loss of a C atom from CNH* to the Al-terminated Al$_{3}$Ta(110) surface, leaving NH* + C* by harmonic transition-state theory on optB88-vdW//rev-vdW-DF2 (remark: the same calculation in rev-vdW-DF2 missed its lab check on barriers) -> log10 of the forward rate constant in s⁻¹ at 200 °C 5.4, log10 of the forward rate constant in s⁻¹ at 300 °C 6.7, log10 of the forward rate constant in s⁻¹ at 400 °C 7.6, 300 °C reverse rate constant per site at unit coverages, log10(k/s⁻¹) 0.4
clean a-HfO$_{2}$, reaction Hf* + 2 BF3(g) → [2 B in Hf's place, with 2 F adsorbed]* + HfF4(g) at a top Hf atom (originally bonded to 5 O), 1.19 nm² surface cell by RPBE//r2SCAN+rVV10 (remark: not checked against measurements; one patch of a glass that a learned potential made) -> ΔE of the conversion reaction -2.37 eV
InGaZnO$_{4}$ in a low-density amorphous state at 5.24 g/cm³, O atom (bonded to 2 In, 1 Ga and 1 Zn; 2.74 Å from the defect) at an O vacancy (charge 0; the missing O was bonded to 1 In, 1 Ga and 1 Zn; nearest metals Ga at 1.5 Å, Zn at 1.7 Å, In at 2.3 Å, Zn at 3.0 Å and Zn at 3.2 Å) by LAK on r2SCAN geometries (remark: such values missed their lab check; a learned potential made the glass; the structure isn't a minimum in HSE06) -> ¹⁷O C_Q 3.70 MHz
Al$_{3}$Lu (#221), O$_{\mathrm{i}}$ by RPBE + defect scattering theory (remark: not checked against measurements) -> residual resistivity per atomic percent in the dilute limit 13.9 μΩ cm per at.%
clean Si(001)-(2×1) surface, band of the antisymmetric deformation of SiH3 bonded to Si (2 modes per cell) at the reacting site after the step SiH4(g) → SiH3* + H* (at the two atoms of one dimer (bare Si and bare Si)), cell area 2.4 nm² by rev-vdW-DF2 (remark: the product may have lower forms) -> intensity-weighted mean harmonic frequency 906 cm^-1
α-cristobalite SiO$_{2}$(101) surface with 4.9 single silanol groups per nm², Zr atom (in C9H24N3Zr; bonded to 3 N, and to 2 O of the surface) of the adsorbed product of the step O-H* + Zr(NEtMe)4 → O-Zr(NEtMe)3* + HNEtMe, adsorbate coverage of 0.61 per nm² by HSE06 ΔSCF on r2SCAN+rVV10 geometries (remark: its lab check passed, but had no case like this; its calibration, in a metal, may not carry over; the product may have lower forms; less sure for a transition metal in a compound) -> Zr 3d5/2 BE (vs. E$_{vac}$ of the adsorbate-free surface, one-point calibration to experiment) 186.05 eV
gas-phase ligand-exchange reaction MoOCl$_{4}$ + AlI$_{3}$ → MoOCl$_{3}$I + AlClI$_{2}$ by PBE0-D3(BJ)//ωB97X-D3(BJ) (remark: not checked against measurements; the saddle lies below the separated products; part of the path wasn't followed, so the barrier may be higher) -> 298 K enthalpy of the transition structure on the singlet PES relative to infinitely separated reactants -45.4 kJ mol⁻¹
neutral aqueous hydrolysis of SiF$_{3}$–OSiH$_{3}$ (a cluster mimicking SiO$_{2}$) at the Si–O bond, in neat water with 3 additional explicit waters, associative route by r2SCAN-D4/SMD//B3LYP-D4 (remark: this method missed its lab check; the change with temperature is unreliable) -> log10 of the Eyring rate constant per bond (s⁻¹) in pure water at 80 °C 7.8, log10 of the Eyring rate constant per bond (s⁻¹) in pure water at 160 °C 7.4
Mo(110) (clean surface), O atom (bonded to Mo, and to 3 Mo of the surface) of intact adsorbed MoO2Cl2, adsorbate coverage of 0.89 per nm² by r2SCAN ΔSCF on r2SCAN+rVV10 geometries (remark: its lab check passed, but had no case like this; partly dissociated, with a bond stretched by over 18%; at best metastable, as a reacted form is lower) -> oxygen 1s electron binding energy below the Fermi level after calibration against a single experimental peak 530.78 eV
polar orthorhombic (Pca21) ZrO$_{2}$ with Ga on 6.25% of the cation sites and compensating vacancies on 1.56% of the O sites, film orientation (001), -1% biaxial strain, Zr$_{30}$Ga$_{2}$O$_{63}$ simulation cell, one quasi-random structure by r2SCAN+rVV10 -> cell volume divided by the number of cation sites 33.27 Å3, mean anion polar displacement (fluorite reference) 0.247 angstrom, in-plane film stress, averaged over the two in-plane directions (tensile > 0) -4.3 GPa
Ru(0001) with one hcp-bound O atom per four top-layer Ru atoms (2×2 periodicity), C atom (bonded to 3 H and C) of intact adsorbed HexSH, adsorbate coverage of 0.99 per nm² by PBEsol ΔSCF on r2SCAN+rVV10 geometries (remark: its lab check passed, but had no case like this) -> carbon 1s electron binding energy below the Fermi level after calibration against a single experimental peak 284.12 eV
Cl_O defect in a-In-Ga-Zn-O with a cation ratio of In:Ga:Zn = 2:1:2, site-averaged, Fermi level at the conduction band minimum (n-type limit), ½Cl$_{2}$ and ½O$_{2}$ references by HISS (remark: a learned potential made the glass; not checked against measurements; some of its traps are shallow in r2SCAN, and may ionise in a larger cell) -> defect formation energy E^f[X^q] for q = -1 3.51 eV
Al$_{2}$O$_{3}$ (amorphous), reaction Al-O + H2 → Al-H + H-O of one molecule with one Al-O bond, for cleavage of one 1.72 Å bond selected for a low transition-state energy, where the attacked Al has 4 O neighbors and the departing O has 3 Al neighbors, with angles of 127° and 148° to the bond at that O by transition-state theory on r2SCAN+rVV10 (remark: not checked against measurements; a learned potential made the glass; other bonds change too; the attacked bond doesn't fully break; a higher saddle may lie on the way; no tunnelling or back reaction) -> lg A at 25 °C (prefactor A in s⁻¹, incl. ZPVE contribution) 12.8, lg A at 400 °C (prefactor A in s⁻¹, incl. ZPVE contribution) 12.4, lg A at 900 °C (prefactor A in s⁻¹, incl. ZPVE contribution) 12.2
4H-SiC, Ca$_{\mathrm{Si}}$, 4H, Si(k) site, charge state +1, 3 unpaired electrons, free-carrier scattering neglected, defect concentration 1 × 10²⁰ cm⁻³ by HSE06 (partly with r2SCAN force constants) + T-matrix and Boltzmann transport (remark: the same calculation in r2SCAN missed its lab check on dopants that give free carriers; the defect's scattering is probably a little low; leaves out scattering by the defect's spin or reorientation; from a small supercell, whose images affect the defect strongly) -> lattice thermal conductivity perpendicular to the c axis at 300 K 169 W/m·K, κ$_{ph}$(300 K) along c 146 W/m·K